Simulation summary

At the PET-MAD-S 1.6 (machine-learned potential) level, a (11-20) slab of trigonal MgCd2SeTe2 (P3m1, No. 156) (t_film = 6.8 Å) shows a γ_surf of 0.35 J/m^2.